Calculated properties

At the r2SCAN meta-GGA level, orthorhombic Pd$_8$HfSb$_2$ (#71) shows a calculated band gap of 0.00 eV.